Simulation summary

Compound & Symmetry & Theory & Remark & Highest zone-center phonon frequency [cm⁻¹] \\
\hline
LiPb & Fd-3m & PBEsol & without LO-TO splitting & 215 \\